First-principles data

Formula, Symmetry, Functional, Remark, Total magnetic moment per atom [μB/atom]
calcium metagermanate garnet, -, DFT (r2SCAN), -, 0.0
Ra2LuTaO6, "R-3m, rhombohedral", PBE0, -, 0.0
TbVB4, "Cmmm, orthorhombic", DFT (r2SCAN), 4f moments left out, 0.0
Ca2AgO3, "Aem2, orthorhombic", DFT (r2SCAN), -, 0.0
Ca2ScTaO6, "P2_1/m, monoclinic", DFT (r2SCAN), -, 0.0
Mg3MoO6, "R3, rhombohedral", hybrid DFT (HSE06), -, 0.0
Ba3IrBi, "Cmcm, orthorhombic", r2SCAN+rVV10, -, 0.0
Sr7CaTa6V2O24, "R32, rhombohedral", DFT (r2SCAN), -, 0.1
RbTaTeO6, "Imma, orthorhombic", DFT (r2SCAN), -, 0.0
SiB2S3, "Im-3, cubic", hybrid DFT (HSE06), -, 0.0
LiMn2Te3, "P6_322, hexagonal", DFT (r2SCAN), -, 1.5
Mn3ScO6, "Ia-3, cubic", DFT (r2SCAN), -, 0.0
Sr2PbTiO6, P21/c, DFT (r2SCAN), -, 0.0
K4Dy3BiSe8, "R-3m, rhombohedral", DFT (r2SCAN), 4f moments left out, 0.0
Bi6Mo2TeO18, "Pc, monoclinic", DFT (r2SCAN), -, 0.0
MgSi8C8, "P-6m2, hexagonal", DFT (PBEsol), -, 0.0
CuIn3P2Te2, "P-4m2, tetragonal", r2SCAN+rVV10, -, 0.0
K4Bi2O, "I4/mmm, tetragonal", vdW-DF3-opt2, -, 0.0
SrFe4O7, P-31c, DFT (r2SCAN), -, 0.0
Li2PdAu, Fm-3m, DFT (r2SCAN), -, 0.0
InAs2Se2, "R-3m, rhombohedral", rev-vdW-DF2, -, 0.0
Tl2PbO2, R-3m, DFT (r2SCAN), -, 0.0
MgRuPdSb, "P4/nmm, tetragonal", DFT (r2SCAN), -, 0.0
Sb4TeS5, "Pmc2_1, orthorhombic", r2SCAN+D4, -, 0.0
TaVIr2Ge2, "P-4m2, tetragonal", DFT (r2SCAN), -, 0.0
Li2LaScMg2Sb4, P-3m1, DFT (r2SCAN), -, 0.0
KCuO, Cmcm, r2SCAN+U, -, 0.0
PbSc2Te3Se, "Pnma, orthorhombic", DFT (r2SCAN), -, 0.0
CaTiO3, R-3c, r2SCANh, -, 0.0
CuGe2P3, "Imm2, orthorhombic", hybrid DFT (HSE06), -, 0.0
NF3, I23, r2SCAN+rVV10, -, 0.0
Na2PbNiO4, "P2/m, monoclinic", r2SCAN+U, -, 0.0